DFT results

Within MACE-MPA-0 (machine-learned potential), bcc Au(110) surface (film 11.5 angstroms in thickness) is found to have a surface energy γ of 0.73 J/m². Experiment gives Au (Fm-3m) a mean surface energy of 1.4 J/m² (solid-vapor).

Within LDA, MgMn6AlGa2As3 (space group P-6m2) is found to have a calculated band gap of 0.00 eV.